DFT results

crystal, symmetry, method, result
C2H5N5, "P31, #144", r²SCAN+rVV10, Bader volume averaged over C sites 7.5 Å^3; Bader volume averaged over H sites 3.9 Å^3; Bader volume averaged over N sites 13.3 Å^3
RbGdMnS3, "Cmcm, #63", r²SCAN+rVV10, Bader volume averaged over Rb sites 28.0 Å^3; Bader volume averaged over Gd sites 16.5 Å^3; Bader volume averaged over Mn sites 13.1 Å^3; Bader volume averaged over S sites 33.1 Å^3
Ba3YIr2O9, "P63/mmc, #194", r²SCAN, Bader volume averaged over Ba sites 22.7 Å^3; Bader volume averaged over Y sites 11.6 Å^3; Bader volume averaged over Ir sites 11.2 Å^3; Bader volume averaged over O sites 12.9 Å^3
NaCl-type PrN, -, r²SCAN, Bader volume averaged over Pr sites 18.5 Å^3; Bader volume averaged over N sites 17.0 Å^3